Relaxed structures from a DFT study of these cases:
- a Si dangling bond (backed by three Si, a centre of the Pb family) with added S near the interface of SiO2 on Si(001) (model 3)
- a Si dangling bond (backed by three Si, a centre of the Pb family) near the interface of SiO2 on Si(001) (model 3)

They can include metastable forms and reference structures, such as a clean host or a free molecule. Learned potentials proposed many of the starting structures, and made any amorphous part.

A periodic cell (H5O69SSi133, charge +1, net moment 2 μB), relaxed in r2SCAN:
208
Lattice="10.8886 0 0 0 10.8886 0 0.5359 0.1607 30.0152" pbc="T T T"
O 8.328 2.701 0.245
O 2.815 8.191 0.152
Si 4.403 4.104 0.609
Si 1.659 7.098 0.585
Si 3.937 9.314 0.611
Si 1.287 1.276 0.692
Si 7.452 7.369 0.746
Si 9.138 9.095 0.719
Si 7.252 1.559 0.752
Si 9.444 3.774 0.816
Si 2.825 5.408 1.841
Si 5.583 8.203 1.933
Si 2.833 0.033 1.962
Si 5.675 2.767 2.047
Si 8.324 5.516 1.961
Si 0.089 8.206 1.96
Si 8.305 10.838 2.088
Si 0.059 2.615 2.164
Si 4.224 6.759 3.246
Si 4.232 1.381 3.317
Si 1.495 4.085 3.31
Si 1.459 9.564 3.329
Si 6.984 4.159 3.383
Si 9.718 6.787 3.365
Si 6.846 9.56 3.397
Si 9.636 1.267 3.497
Si 2.856 8.149 4.633
Si 2.861 2.734 4.691
Si 0.168 5.43 4.732
Si 5.562 5.468 4.719
Si 8.284 8.163 4.691
Si 5.537 0.037 4.76
Si 8.295 2.735 4.756
Si 0.147 10.842 4.811
Si 1.506 1.37 6.082
Si 6.921 1.386 6.102
Si 4.215 4.091 6.067
Si 9.686 4.072 6.09
Si 1.525 6.809 6.058
Si 6.934 6.818 6.076
Si 4.181 9.511 6.053
Si 9.635 9.492 6.104
Si 8.303 5.436 7.43
Si 0.137 8.139 7.439
Si 5.562 8.18 7.44
Si 2.843 10.876 7.439
Si 0.142 2.711 7.468
Si 5.567 2.744 7.457
Si 2.867 5.452 7.451
Si 8.29 10.894 7.456
Si 4.203 1.364 8.776
Si 9.655 1.356 8.829
Si 1.51 4.074 8.805
Si 6.948 4.089 8.809
Si 4.224 6.813 8.822
Si 9.672 6.778 8.79
Si 1.477 9.519 8.798
Si 6.915 9.542 8.807
Si 8.293 8.145 10.124
Si 2.873 2.713 10.171
Si 8.289 2.727 10.2
Si 5.599 5.447 10.182
Si 11.029 5.418 10.163
Si 2.843 8.179 10.182
Si 5.547 10.924 10.16
Si 11.02 10.871 10.184
Si 1.52 1.344 11.524
Si 6.873 1.393 11.549
Si 4.248 4.069 11.531
Si 9.679 4.081 11.549
Si 1.502 6.768 11.52
Si 6.968 6.809 11.534
Si 9.626 9.49 11.495
Si 4.193 9.581 11.527
Si 10.966 8.09 12.842
Si 5.585 8.216 12.823
Si 8.212 10.836 12.814
Si 11.057 2.697 12.873
Si 2.907 5.429 12.883
Si 8.326 5.448 12.93
Si 5.559 2.762 13.003
Si 2.856 10.916 12.963
Si 9.596 1.298 14.075
Si 1.445 9.428 14.148
Si 1.563 4.047 14.229
Si 4.287 6.858 14.183
Si 6.973 4.148 14.348
Si 9.668 6.792 14.334
Si 6.884 9.525 14.266
Si 4.194 1.402 14.406
Si 10.897 10.752 15.406
Si 8.382 2.67 15.542
Si 2.829 8.125 15.508
Si 11.108 5.391 15.591
Si 8.278 8.207 15.648
Si 5.764 5.745 15.652
Si 5.595 10.908 15.708
Si 3.034 2.974 15.78
O 1.047 0.94 16.075
Si 10.097 3.669 16.787
Si 4.22 4.621 16.883
Si 1.793 6.55 16.911
Si 3.987 9.604 16.867
Si 9.421 9.765 16.931
Si 7.277 1.159 16.958
Si 6.93 7.118 17.237
Si 0.797 2.029 17.254
O 2.305 2.645 17.265
O 3.022 5.605 17.441
O 8.355 10.909 17.45
O 5.022 3.998 18.149
H 9.682 4.067 18.142
O 1.057 7.171 18.214
O 6.771 2.001 18.257
O 9.995 8.994 18.253
Si 5.419 8.529 18.422
S 2.856 10.341 18.391
O 11.115 1.229 18.537
Si 6.313 3.409 18.912
O 7.55 4.469 18.918
O 9.547 6.452 18.968
Si 10.624 7.679 18.976
Si 7.981 6.029 19.155
O 6.037 9.806 19.25
O 4.811 7.489 19.531
Si 10.887 1.238 20.138
O 5.841 3.147 20.414
O 9.302 1.17 20.515
O 11.052 8.123 20.467
O 0.655 2.606 20.655
O 7.695 6.338 20.731
Si 5.654 10.398 20.73
O 4.698 0.801 20.784
O 0.681 10.787 20.755
O 3.25 2.95 21.024
Si 4.554 7.659 21.137
Si 4.717 2.347 21.254
O 1.58 4.955 21.396
Si 10.945 9.44 21.406
O 7.039 10.851 21.402
O 3.029 7.246 21.456
O 4.898 9.197 21.521
Si 8.594 0.235 21.647
Si 1.77 3.335 21.561
O 9.363 9.7 21.67
O 5.504 6.687 22.002
Si 7 6.116 22.187
Si 2.325 6.063 22.307
O 6.987 4.557 22.646
O 5.205 2.53 22.791
O 0.81 9.173 22.801
O 8.749 0.963 23.074
O 1.494 2.815 23.064
O 3.473 5.241 23.104
O 1.352 6.691 23.427
O 7.713 6.971 23.364
Si 6.206 3.505 23.613
H 1.964 3.213 23.804
Si 0.676 8.057 23.958
O 10.029 7.738 24.255
Si 8.084 1.207 24.515
O 7.21 2.569 24.466
Si 3.915 5.12 24.641
O 5.342 4.377 24.674
Si 8.59 7.216 24.698
O 7.173 10.802 24.924
O 2.747 4.199 25.303
O 4.024 6.573 25.329
O 1.361 8.592 25.305
O 8.725 5.809 25.512
O 9.305 1.419 25.556
O 7.964 8.361 25.67
O 5.44 8.817 25.715
H 2.825 10.592 25.843
Si 6.884 9.545 25.912
O 0.755 2.68 26.153
Si 4.538 7.656 26.417
Si 2.151 9.432 26.433
Si 10.156 2.232 26.65
Si 2.034 3.558 26.598
O 9.364 3.61 26.998
Si 8.97 5.187 26.984
O 3.258 8.407 27.07
O 3.117 2.606 27.329
O 5.295 4.139 27.417
O 6.932 10.162 27.422
O 5.395 6.824 27.529
O 1.633 4.772 27.582
O 1.109 9.964 27.562
O 5.378 1.435 27.731
O 10.182 6.032 27.691
O 7.606 5.359 27.831
O 10.365 1.202 27.897
Si 4.569 2.807 27.999
Si 6.022 5.438 28.085
Si 6.156 0.219 28.474
Si 0.58 5.525 28.538
Si 11.026 10.765 28.568
O 9.91 9.735 29.165
O 1.38 6.724 29.277
H 7.697 7.29 29.331
O 5.099 10.188 29.296
O 7.216 0.914 29.475
O 4.411 3.096 29.593
O 10.918 4.453 29.611
H 2.338 2.362 29.697
O 5.764 5.35 29.698
O 0.94 0.312 29.907

A periodic cell (H5O69SSi133, charge -1), relaxed in r2SCAN:
208
Lattice="10.8886 0 0 0 10.8886 0 0.5359 0.1607 30.0152" pbc="T T T"
O 2.815 8.193 0.138
O 8.323 2.705 0.233
Si 4.403 4.108 0.625
Si 1.66 7.102 0.596
Si 3.937 9.315 0.615
Si 1.29 1.294 0.71
Si 9.145 9.103 0.737
Si 7.252 1.563 0.765
Si 9.434 3.778 0.824
Si 7.455 7.383 0.761
Si 2.82 5.411 1.84
Si 5.579 8.212 1.939
Si 2.834 0.037 1.958
Si 5.678 2.772 2.048
Si 8.324 5.522 1.962
Si 0.095 8.209 1.961
Si 8.302 10.847 2.092
Si 0.043 2.622 2.17
Si 4.228 1.389 3.324
Si 1.489 4.09 3.319
Si 4.221 6.765 3.259
Si 1.458 9.571 3.339
Si 6.983 4.167 3.394
Si 9.715 6.795 3.372
Si 6.842 9.57 3.407
Si 9.631 1.271 3.517
Si 2.851 8.156 4.634
Si 2.856 2.74 4.692
Si 0.162 5.439 4.735
Si 5.557 5.471 4.721
Si 8.28 8.171 4.691
Si 5.531 0.045 4.764
Si 8.289 2.742 4.759
Si 0.147 10.849 4.813
Si 1.505 1.376 6.093
Si 6.911 1.398 6.114
Si 4.207 4.098 6.078
Si 9.677 4.083 6.097
Si 1.518 6.821 6.068
Si 6.928 6.826 6.083
Si 4.172 9.521 6.063
Si 9.63 9.501 6.112
Si 8.295 5.447 7.434
Si 5.555 8.189 7.437
Si 11.016 8.151 7.442
Si 0.134 2.719 7.457
Si 5.559 2.753 7.463
Si 2.857 5.46 7.45
Si 2.84 10.886 7.45
Si 8.282 10.904 7.455
Si 4.199 1.378 8.798
Si 9.648 1.372 8.829
Si 1.494 4.081 8.803
Si 6.938 4.101 8.822
Si 4.215 6.824 8.825
Si 9.663 6.792 8.802
Si 1.466 9.53 8.812
Si 6.902 9.553 8.811
Si 8.278 8.161 10.126
Si 2.854 2.73 10.172
Si 8.289 2.739 10.202
Si 11.015 5.419 10.159
Si 5.585 5.461 10.184
Si 2.833 8.181 10.183
Si 5.551 10.937 10.172
Si 11.006 10.892 10.183
Si 1.5 1.366 11.537
Si 4.229 4.086 11.535
Si 1.503 6.75 11.519
Si 6.957 6.818 11.543
Si 9.614 9.509 11.493
Si 4.18 9.592 11.527
Si 6.895 1.394 11.566
Si 9.668 4.096 11.567
Si 10.944 8.074 12.789
Si 5.573 8.233 12.819
Si 11.049 2.725 12.896
Si 2.882 5.414 12.919
Si 8.305 5.461 12.945
Si 8.251 10.866 12.86
Si 5.557 2.777 12.968
Si 2.832 10.921 12.955
Si 1.386 9.417 14.101
Si 9.608 1.368 14.156
Si 4.261 6.896 14.19
Si 1.508 4.056 14.313
Si 9.666 6.822 14.327
Si 6.864 9.545 14.271
Si 4.188 1.432 14.365
Si 6.934 4.149 14.351
Si 10.899 10.754 15.412
Si 2.778 8.163 15.504
Si 8.395 2.763 15.585
Si 11.009 5.382 15.633
Si 5.735 5.758 15.633
Si 8.264 8.216 15.63
Si 5.558 10.943 15.695
Si 3.02 2.942 15.784
O 1.294 0.616 16.115
Si 10.263 3.499 16.744
Si 7.274 1.19 16.923
Si 4.194 4.625 16.862
Si 1.752 6.54 16.873
Si 4.028 9.561 16.889
Si 9.393 9.777 16.919
Si 6.968 7.074 17.227
O 2.556 2.375 17.306
O 2.978 5.589 17.427
O 8.33 10.921 17.443
Si 1.692 1.043 17.607
H 9.859 3.884 18.127
O 5.036 4.053 18.141
O 6.719 1.982 18.248
O 1.082 7.225 18.196
Si 5.452 8.473 18.347
O 9.973 9.004 18.256
S 2.839 10.397 18.49
O 0.38 1.184 18.557
Si 6.312 3.411 18.884
O 7.592 4.416 18.928
O 9.596 6.433 18.979
Si 10.634 7.688 18.953
Si 8.029 5.982 19.107
O 6.026 9.769 19.217
O 4.802 7.475 19.5
Si 10.923 1.214 20.136
O 5.824 3.154 20.394
O 9.326 1.119 20.452
O 11.072 8.132 20.453
O 0.632 2.588 20.706
O 7.727 6.306 20.698
Si 5.671 10.364 20.687
O 4.73 0.78 20.78
O 0.711 10.788 20.821
O 3.24 2.892 21.026
Si 4.576 7.641 21.097
Si 4.73 2.328 21.235
O 1.608 4.934 21.398
Si 10.964 9.421 21.417
O 7.062 10.812 21.36
O 3.052 7.231 21.457
O 4.918 9.175 21.506
Si 8.609 0.213 21.604
Si 1.774 3.314 21.573
O 9.385 9.685 21.69
O 5.526 6.665 21.966
Si 7.024 6.098 22.142
Si 2.355 6.045 22.3
O 7.007 4.544 22.631
O 5.217 2.523 22.776
O 0.823 9.134 22.815
O 8.746 0.978 23.019
O 1.517 2.822 23.091
O 3.502 5.222 23.1
O 7.725 6.952 23.338
O 1.38 6.658 23.432
Si 6.222 3.497 23.593
H 1.994 3.237 23.817
Si 0.69 8.014 23.963
O 10.043 7.685 24.253
O 7.225 2.559 24.449
Si 8.109 1.205 24.476
Si 3.943 5.114 24.639
O 5.365 4.362 24.667
Si 8.589 7.193 24.68
O 7.211 10.795 24.903
O 2.769 4.211 25.314
O 4.06 6.574 25.312
O 1.359 8.549 25.319
O 9.346 1.424 25.498
O 8.702 5.792 25.507
O 7.976 8.355 25.645
O 5.459 8.822 25.71
H 2.815 10.562 25.82
Si 6.907 9.548 25.902
O 0.775 2.689 26.152
Si 4.565 7.653 26.41
Si 2.152 9.407 26.434
Si 10.172 2.223 26.624
Si 2.054 3.563 26.608
O 9.363 3.593 26.971
Si 8.976 5.172 26.978
O 3.277 8.394 27.06
O 3.136 2.603 27.325
O 5.311 4.136 27.413
O 6.95 10.171 27.407
O 5.425 6.819 27.513
O 1.652 4.77 27.595
O 1.117 9.947 27.558
O 5.389 1.429 27.727
O 10.2 6.014 27.66
O 7.622 5.343 27.84
O 10.366 1.177 27.855
Si 4.586 2.804 28.005
Si 6.036 5.431 28.094
Si 6.168 0.213 28.479
Si 0.585 5.522 28.546
Si 11.035 10.761 28.567
O 9.924 9.741 29.172
O 1.375 6.727 29.278
H 7.702 7.309 29.342
O 5.111 10.172 29.284
O 7.223 0.914 29.475
O 4.429 3.099 29.591
O 10.903 4.448 29.6
H 2.346 2.399 29.733
O 5.763 5.352 29.696
O 0.962 0.345 29.875

A periodic cell (H5O69SSi133, charge -1), relaxed in r2SCAN:
208
Lattice="10.8886 0 0 0 10.8886 0 0.5359 0.1607 30.0152" pbc="T T T"
O 8.332 2.709 0.244
O 2.827 8.193 0.154
Si 4.416 4.108 0.63
Si 1.673 7.101 0.609
Si 3.945 9.317 0.632
Si 1.301 1.289 0.716
Si 9.157 9.104 0.745
Si 7.261 1.566 0.773
Si 9.447 3.777 0.834
Si 7.468 7.382 0.768
Si 2.836 5.411 1.848
Si 5.593 8.212 1.945
Si 2.844 0.037 1.974
Si 8.339 5.522 1.97
Si 0.107 8.21 1.971
Si 5.689 2.775 2.058
Si 8.313 10.848 2.097
Si 0.057 2.618 2.177
Si 4.242 1.389 3.333
Si 1.504 4.088 3.323
Si 4.237 6.763 3.265
Si 6.998 4.167 3.402
Si 9.73 6.794 3.38
Si 1.47 9.57 3.352
Si 6.857 9.569 3.413
Si 9.643 1.269 3.522
Si 2.869 8.155 4.639
Si 2.871 2.743 4.698
Si 0.18 5.436 4.74
Si 5.574 5.472 4.728
Si 8.296 8.171 4.697
Si 5.548 0.045 4.769
Si 8.307 2.741 4.764
Si 0.158 10.851 4.822
Si 1.516 1.381 6.098
Si 6.93 1.396 6.118
Si 4.224 4.098 6.084
Si 9.697 4.08 6.103
Si 1.537 6.818 6.072
Si 6.946 6.827 6.088
Si 4.191 9.52 6.067
Si 9.646 9.499 6.119
Si 8.315 5.445 7.435
Si 0.148 8.148 7.444
Si 5.577 8.19 7.444
Si 2.852 10.886 7.443
Si 0.153 2.724 7.474
Si 5.576 2.751 7.464
Si 2.879 5.462 7.457
Si 8.301 10.903 7.461
Si 4.211 1.371 8.789
Si 9.666 1.368 8.839
Si 1.521 4.087 8.818
Si 6.959 4.099 8.82
Si 4.238 6.825 8.831
Si 9.685 6.787 8.802
Si 1.488 9.53 8.808
Si 6.926 9.553 8.819
Si 8.307 8.156 10.128
Si 2.883 2.724 10.175
Si 8.298 2.735 10.205
Si 11.043 5.432 10.172
Si 5.612 5.458 10.184
Si 2.861 8.194 10.182
Si 5.555 10.932 10.164
Si 11.033 10.884 10.185
Si 1.532 1.354 11.535
Si 4.257 4.082 11.538
Si 1.52 6.789 11.528
Si 6.979 6.821 11.542
Si 9.638 9.507 11.5
Si 4.205 9.592 11.545
Si 6.877 1.401 11.557
Si 9.691 4.089 11.556
Si 10.994 8.124 12.843
Si 5.6 8.224 12.833
Si 8.207 10.837 12.812
Si 11.065 2.703 12.876
Si 2.927 5.451 12.885
Si 8.341 5.46 12.929
Si 5.559 2.769 13.007
Si 2.869 10.933 12.976
Si 9.594 1.295 14.07
Si 1.579 4.064 14.222
Si 4.303 6.877 14.205
Si 1.47 9.443 14.178
Si 6.981 4.154 14.342
Si 9.693 6.817 14.316
Si 6.888 9.536 14.287
Si 4.211 1.409 14.431
Si 10.908 10.773 15.411
Si 8.381 2.673 15.535
Si 2.882 8.18 15.538
Si 11.131 5.424 15.57
Si 8.306 8.208 15.64
Si 5.8 5.756 15.655
Si 5.559 10.876 15.738
Si 3.036 2.991 15.783
O 0.991 1.051 16.019
Si 10.087 3.72 16.754
Si 7.264 1.147 16.939
Si 4.241 4.636 16.872
Si 1.825 6.582 16.889
Si 9.435 9.772 16.927
Si 3.978 9.604 17.015
Si 0.776 2.084 17.245
Si 6.994 7.103 17.249
O 2.277 2.714 17.264
O 3.046 5.625 17.43
O 8.358 10.909 17.441
O 5.044 4.017 18.147
H 9.653 4.144 18.092
O 1.074 7.173 18.203
O 6.774 1.996 18.25
O 9.983 8.984 18.256
S 2.716 10.489 18.328
Si 5.45 8.502 18.372
O 11.024 1.312 18.519
Si 6.322 3.402 18.908
O 7.572 4.442 18.97
O 9.593 6.438 19.022
Si 10.648 7.681 18.968
Si 8.017 6.011 19.142
O 6.064 9.775 19.256
O 4.867 7.459 19.526
Si 10.847 1.273 20.117
O 5.824 3.129 20.406
O 9.267 1.197 20.525
O 11.083 8.143 20.458
O 0.625 2.627 20.669
O 7.708 6.337 20.726
Si 5.646 10.377 20.706
O 0.648 10.828 20.738
O 4.686 0.781 20.792
O 3.234 2.935 21.039
Si 4.581 7.648 21.109
Si 4.706 2.326 21.242
O 1.58 4.959 21.397
O 3.052 7.234 21.436
Si 10.939 9.466 21.374
O 7.016 10.857 21.415
O 4.909 9.18 21.526
Si 8.572 0.231 21.635
Si 1.756 3.337 21.561
O 9.351 9.7 21.636
O 5.512 6.679 22.015
Si 7.012 6.112 22.171
Si 2.332 6.074 22.291
O 6.997 4.552 22.641
O 5.197 2.528 22.783
O 0.791 9.213 22.786
O 8.751 0.933 23.079
O 1.476 2.835 23.073
O 3.46 5.245 23.112
O 1.354 6.723 23.399
O 7.732 6.957 23.361
Si 6.204 3.501 23.595
H 1.967 3.229 23.8
Si 0.68 8.087 23.932
O 10.039 7.761 24.263
Si 8.087 1.205 24.511
O 7.208 2.564 24.452
Si 3.921 5.122 24.64
O 5.345 4.372 24.664
Si 8.602 7.221 24.693
O 7.176 10.807 24.946
O 2.756 4.206 25.317
O 4.038 6.574 25.331
O 1.382 8.621 25.274
O 9.31 1.436 25.549
O 8.752 5.819 25.516
O 7.962 8.359 25.668
O 5.442 8.822 25.735
Si 6.889 9.547 25.928
H 2.848 10.601 25.863
O 0.766 2.684 26.166
Si 4.541 7.654 26.425
Si 2.155 9.439 26.429
Si 2.046 3.562 26.613
Si 10.162 2.237 26.652
O 9.372 3.618 26.998
Si 8.985 5.197 26.99
O 3.25 8.399 27.066
O 3.132 2.611 27.338
O 5.313 4.138 27.419
O 6.942 10.159 27.438
O 5.395 6.822 27.537
O 1.1 9.966 27.544
O 1.643 4.776 27.594
O 5.388 1.432 27.735
O 10.197 6.035 27.702
O 7.614 5.373 27.823
O 10.363 1.198 27.891
Si 4.585 2.808 28.011
Si 6.031 5.439 28.096
Si 6.165 0.219 28.494
Si 0.591 5.526 28.56
Si 11.037 10.771 28.574
O 9.931 9.745 29.183
O 1.391 6.724 29.293
O 5.105 10.189 29.306
H 7.716 7.305 29.35
O 7.223 0.924 29.485
O 4.435 3.1 29.599
O 10.923 4.446 29.617
H 2.358 2.395 29.741
O 5.779 5.348 29.703
O 0.98 0.335 29.882

A periodic cell (H5O69SSi133, net moment 1 μB), relaxed in r2SCAN:
208
Lattice="10.8886 0 0 0 10.8886 0 0.5359 0.1607 30.0152" pbc="T T T"
O 8.33 2.712 0.245
O 2.824 8.198 0.154
Si 4.41 4.113 0.632
Si 1.669 7.106 0.605
Si 3.943 9.32 0.628
Si 1.298 1.291 0.714
Si 9.151 9.106 0.742
Si 7.259 1.57 0.772
Si 9.446 3.781 0.83
Si 7.464 7.384 0.766
Si 2.83 5.416 1.847
Si 5.589 8.214 1.942
Si 2.842 0.04 1.971
Si 8.335 5.525 1.966
Si 0.102 8.213 1.968
Si 5.686 2.778 2.056
Si 8.31 10.85 2.095
Si 0.056 2.624 2.174
Si 4.239 1.391 3.33
Si 1.5 4.092 3.321
Si 4.233 6.767 3.261
Si 1.467 9.573 3.347
Si 6.995 4.17 3.398
Si 9.726 6.796 3.377
Si 6.853 9.571 3.409
Si 9.642 1.271 3.517
Si 2.864 8.156 4.635
Si 2.867 2.743 4.694
Si 0.174 5.438 4.737
Si 5.569 5.474 4.722
Si 8.29 8.172 4.691
Si 5.544 0.045 4.766
Si 8.304 2.742 4.758
Si 0.155 10.852 4.816
Si 1.514 1.38 6.092
Si 6.927 1.397 6.111
Si 4.221 4.099 6.077
Si 9.692 4.08 6.098
Si 1.532 6.819 6.066
Si 6.941 6.828 6.083
Si 4.186 9.519 6.062
Si 9.642 9.499 6.112
Si 8.308 5.445 7.428
Si 2.873 5.461 7.449
Si 0.142 8.148 7.437
Si 5.57 8.188 7.439
Si 2.848 10.885 7.438
Si 0.149 2.72 7.467
Si 5.573 2.751 7.456
Si 8.296 10.902 7.454
Si 4.209 1.371 8.781
Si 9.661 1.365 8.832
Si 1.516 4.084 8.808
Si 6.954 4.098 8.812
Si 4.23 6.822 8.825
Si 9.678 6.786 8.794
Si 1.482 9.527 8.801
Si 6.922 9.552 8.81
Si 8.299 8.154 10.119
Si 2.878 2.721 10.165
Si 8.295 2.735 10.195
Si 11.034 5.426 10.159
Si 5.605 5.455 10.178
Si 2.849 8.188 10.175
Si 5.554 10.933 10.156
Si 11.025 10.879 10.179
Si 1.524 1.354 11.522
Si 6.881 1.4 11.549
Si 4.252 4.077 11.53
Si 9.684 4.089 11.549
Si 1.507 6.777 11.518
Si 6.973 6.818 11.533
Si 9.631 9.499 11.495
Si 4.198 9.59 11.525
Si 10.971 8.098 12.836
Si 5.59 8.225 12.816
Si 8.218 10.845 12.81
Si 11.062 2.705 12.866
Si 2.912 5.438 12.875
Si 8.33 5.457 12.923
Si 5.564 2.769 12.996
Si 2.86 10.925 12.955
Si 9.603 1.306 14.075
Si 1.447 9.438 14.144
Si 1.569 4.056 14.224
Si 4.293 6.869 14.179
Si 6.978 4.155 14.343
Si 9.672 6.799 14.33
Si 6.887 9.534 14.263
Si 4.197 1.41 14.403
Si 10.902 10.76 15.402
Si 8.385 2.678 15.536
Si 2.835 8.134 15.502
Si 11.113 5.399 15.583
Si 5.768 5.751 15.645
Si 8.281 8.215 15.643
Si 5.598 10.915 15.706
Si 3.038 2.981 15.772
O 1.055 0.937 16.088
Si 10.103 3.675 16.78
Si 4.224 4.628 16.874
Si 1.798 6.557 16.901
Si 3.985 9.613 16.866
Si 9.423 9.773 16.923
Si 7.282 1.167 16.952
Si 6.931 7.127 17.231
Si 0.804 2.039 17.251
O 2.312 2.654 17.263
O 3.027 5.612 17.438
O 8.361 10.919 17.45
O 5.023 4.005 18.146
H 9.69 4.074 18.137
O 1.06 7.175 18.208
O 6.777 2.009 18.257
O 9.998 9.005 18.25
Si 5.42 8.538 18.417
S 2.872 10.322 18.417
O 11.126 1.252 18.547
Si 6.316 3.419 18.904
O 7.553 4.479 18.918
O 9.55 6.462 18.969
Si 10.629 7.688 18.966
Si 7.981 6.041 19.147
O 6.046 9.81 19.252
O 4.822 7.496 19.535
Si 10.894 1.248 20.143
O 5.846 3.159 20.411
O 9.308 1.178 20.522
O 11.059 8.13 20.46
O 0.659 2.611 20.682
O 7.7 6.346 20.729
Si 5.661 10.405 20.727
O 4.71 0.811 20.787
O 0.685 10.795 20.758
O 3.257 2.956 21.03
Si 4.564 7.668 21.138
Si 4.728 2.357 21.253
O 1.589 4.96 21.41
Si 10.95 9.444 21.4
O 7.045 10.854 21.405
O 3.04 7.25 21.462
O 4.902 9.208 21.523
Si 8.599 0.239 21.649
Si 1.78 3.341 21.576
O 9.368 9.703 21.666
O 5.516 6.702 22.01
Si 7.012 6.128 22.188
Si 2.336 6.071 22.318
O 6.996 4.569 22.65
O 5.217 2.541 22.79
O 0.813 9.177 22.797
O 8.755 0.962 23.079
O 1.516 2.823 23.082
O 3.483 5.25 23.116
O 1.359 6.701 23.433
O 7.734 6.979 23.363
Si 6.217 3.515 23.616
H 1.981 3.229 23.821
Si 0.687 8.069 23.963
O 10.041 7.752 24.272
Si 8.094 1.214 24.521
O 7.222 2.577 24.464
O 5.352 4.383 24.678
Si 3.925 5.128 24.655
Si 8.6 7.227 24.707
O 7.18 10.813 24.934
O 2.756 4.208 25.314
O 4.037 6.582 25.337
O 1.384 8.614 25.297
O 8.732 5.82 25.519
O 9.319 1.431 25.555
O 7.968 8.373 25.672
O 5.446 8.827 25.728
Si 6.89 9.557 25.927
H 2.845 10.604 25.865
O 0.765 2.691 26.164
Si 4.547 7.663 26.432
Si 2.16 9.444 26.445
Si 2.045 3.568 26.615
Si 10.165 2.24 26.659
O 9.369 3.618 26.995
Si 8.98 5.197 26.994
O 3.262 8.411 27.077
O 3.13 2.616 27.337
O 5.305 4.148 27.424
O 6.94 10.174 27.432
O 5.406 6.83 27.537
O 1.643 4.785 27.591
O 1.106 9.971 27.559
O 5.385 1.441 27.738
O 10.195 6.038 27.694
O 7.614 5.369 27.834
O 10.369 1.206 27.898
Si 4.581 2.815 28.015
Si 6.03 5.444 28.102
Si 6.162 0.228 28.494
Si 0.589 5.533 28.556
Si 11.035 10.774 28.582
O 9.924 9.747 29.181
O 1.386 6.731 29.291
H 7.711 7.308 29.348
O 5.104 10.192 29.303
O 7.221 0.927 29.487
O 4.426 3.106 29.603
O 10.919 4.452 29.612
H 2.351 2.387 29.728
O 5.772 5.356 29.709
O 0.966 0.332 29.9
